Computed values

## Cd2Ge2PSbAs2 (C2)
r2SCAN results
ΔHf: -0.1 eV/atom

## AlCu2Ag (I4/mmm)
WC results
ΔHf: -0.1 eV/atom